Calculated properties

Within PBEsol ΔSCF on r2SCAN+rVV10 geometries, an N atom (in C16H41N4Nb; bonded to C and Nb) of reacted Nb(NtBu)(NEt2)3 (turned into C16H41N4Nb (with H2 from the slab, on O)) on hydroxylated α-cristobalite SiO2(101) (single silanols, 4.9 OH/nm²) (surface coverage 0.61 nm⁻²) (remark: not checked against measurements; other products may be lower) is found to have a core-level N 1s binding-energy shift (relative to N bonded to C and Nb in gaseous Nb(NtBu)(NEt2)3) of 1.38 eV.